{"formula": "quartz (SiO2)", "sg": "No. 154", "case": "Ge–Ge complex (Ge_Si–Ge_Si), charge -1, spin 1/2, about C1 symmetry, nucleus: O with 1 Si at 1.60 Å and 1 Ge at 1.75 Å, 3.31 Å from the atom with the most spin", "xc": "r²SCAN on HSE06 geometries", "remark": "this charge is never the stable one; in a test radical the isotropic part was over 25% off the all-electron value", "¹⁷O hyperfine coupling (A_xx + A_yy + A_zz)/3 [MHz]": -45.8, "¹⁷O dipolar hyperfine coupling T (A∥ = a_iso + 2T) [MHz]": -2.25}
{"formula": "amorphous InGaZnO4 (cooled at 270 K/ps)", "case": "O atom (bonded to 1 Ga and 2 Zn at 1.83 to 2.02 Å), defect-free, quenched sample 7", "xc": "r²SCAN with semicore states", "remark": "such values missed their lab check; a learned potential made the glass", "NQCC C_Q for ¹⁷O [MHz]": 4.42}